Calculated properties

We ran PET-OMat-S (machine-learned potential) on a (110)-oriented surface of intermetallic HfCoNiGa (F4̄3m) (film thickness 6.3 Å) and found that its γ_surf is 1.66 J/m^2.
When CsAuH3 (I4/mmm) is calculated with PET-MAD-S 1.6 (machine-learned potential), the frequency of the lowest Γ-point optical mode (negative values denote imaginary frequencies) is 42.69 1/cm.
We ran BEEF-vdW on a (100)-oriented surface of intermetallic LaCuZnGa₂ (I4̄m2) (film thickness 6.4 Å) (remark: doubtful) and found that its N(E) within ~0.2 eV of E_F is 0.706 states/eV per atom.
When V_Ge[0] (site 1 of 2) in zirconium germanide (Zr₂Ge) (P31m) (27 atoms/cell) is calculated with GGA-PBEsol, the N(E) within ~0.4 eV of E_F is 0.874 states/eV per atom.
When a (110)-oriented surface of cesium chromium telluride (Cs₄CrTe₄) (I4̄2m) (film thickness 5.3 Å) is calculated with MACE-MPA-0 (machine-learned potential), the γ_surf is 0.22 J/m^2.
When a freestanding sheet of F₂HfO₆P₂ (P3̄m1) (1-layer slab) is calculated with HSE06+D3, the cleavage energy is 0.20 J/m^2.
We ran GGA-PBEsol on VNbO4 (I-4m2) and found that its N(E) within ~0.4 eV of E_F is 0.537 states/eV per atom, its near-E_F spin polarization is 87.69 % and its highest spin moment of any atom is 1.434 μ_B.
We ran PBEsol+SOC on iron(II) diphosphate (C2/m) and found that its total magnetic moment per atom is 0.73 Bohr magnetons per atom.
We ran OFR2 on V_Hg[0] (site 1 of 2) in mercury zinc selenide (Hg₂ZnSe₃) (P3m1) (24 atoms/cell) (remark: doubtful: the moment doesn't fit the electron count, so bands are partly filled on this k-mesh) and found that its net spin magnetization integrated over the cell is 0.750 μ_B and its highest spin moment of any atom is 0.088 μ_B.
When the (11-20) surface of Y2NiAs2 (P63/mmc) (6.1 Å film) is calculated with PET-OMat-S (machine-learned potential), the γ_surf is 1.32 J/m^2.
When intermetallic Au₃InBi₂ (Cmcm) is calculated with r²SCAN, the unit-cell edge length a is 13.65 Å, the cell parameter along the b axis is 7.778 Å, the lattice parameter c is 5.578 Å, the ρ is 12.60 g/cc, the mean NN distance is 2.858 Å and the mean separation ⟨d⟩ between bismuth and its 6 closest neighbors is 3.009 Å.
When the (001) surface of RbCdGeAs2 (P-1) (12.2 Å film) is calculated with HSE, the γ_surf is 0.51 J/m^2.